First-principles data

a-InGaZnO4 (cooling rate 3 K/ps), Ga atom (neighbours O at 1.88, 1.89, 1.92, 1.98 and 2.08 Å; nearest metal Zn at 2.87 Å), quenched sample no. 1, free of defects / DFT-r2SCAN (remark: not checked against measurements; a learned potential made the glass) / initial-state contribution to the Ga 1s binding energy shift from the average over Ga atoms in the defect-free film: 0.04 eV